{"formula": "Br8GeSb", "sg": "C2", "xc": "r²SCAN+rVV10", "ρ [g cm⁻³]": 4.11, "energy relative to competing phases [meV per atom]": 17, "E_coh [eV per atom]": 2.45}
{"formula": "LiMgNiFeO4", "sg": "I-4m2", "xc": "r²SCAN+U", "atomic volume [Å³ per atom]": 9.0}
{"formula": "LaMgN2Ni", "sg": "Pmmn", "xc": "DFT (r2SCAN)", "heat of formation [eV per atom]": -0.88}
{"formula": "GdO4Ru", "sg": "P-1", "xc": "DFT (r2SCAN)", "bulk modulus B_0 [GPa]": 165}